First-principles data

Within r²SCAN+rVV10, dicarbonyl(methylcyclopentadienyl)(nitrosyl)molybdenum adsorbed on a full inhibitor layer of aniline (bound by aniline → C6H6N* + ½ H2; 2.7 per nm²), less one molecule per cell, on bare W(110) (1.48 nm² cell) is found to have a minimum N(molecule)–H(inhibitor) distance of 1.87 Å, a closest O···W contact, O of the molecule to W of the surface of 1.95 Å, a vertical position of the precursor's Mo atom relative to the topmost non-hydrogen atom of the unperturbed layer, positive above of 1.7 Å and a net charge of the adsorbed molecule by Bader charge analysis of -1.27 e.
Tetrakis(dimethylamido)hafnium adsorbed on a full inhibitor layer of aniline (bound by aniline → aniline*; 1.3 per nm²) on clean (111) surface of iridium (1.59 nm² cell) was studied in r²SCAN+rVV10, where its minimum N(molecule)–H(inhibitor) distance equals 2.01 Å, its vertical position of the precursor's Hf atom relative to the topmost non-hydrogen atom of the unperturbed layer, positive above equals 2.5 Å and its net charge of the adsorbed molecule by Bader charge analysis equals -0.03 e.